clean m-HfO<sub>2</sub>(001), C atom (bonded to 2 H, O and C) of intact adsorbed EtOH, 0.95 nm⁻² coverage; HSE06 ΔSCF on r²SCAN+rVV10 geometries (remark: not checked against measurements; the surface is metastable, as it has a lower form; at best metastable, as a reacted form is lower); core-level C 1s binding-energy shift (relative to C bonded to 2 H, O and C in gaseous EtOH) 0.30 eV
bare non-crystalline InGaZnO<sub>4</sub>, C atom (bonded to 2 O, and to O of the surface) of intact adsorbed CO2, 0.86 nm⁻² coverage; r²SCAN ΔSCF on r²SCAN+rVV10 geometries (remark: not checked against measurements; one small patch, and a learned potential made the glass; a bond of the surface opens; less sure, as electrons probably drifted into a level that the hole pulls down); core-level C 1s binding-energy shift (relative to C bonded to 2 O in gaseous CO2) -1.98 eV; final-state (screening) part of the C 1s shift (relative to C bonded to 2 O in gaseous CO2) -2.94 eV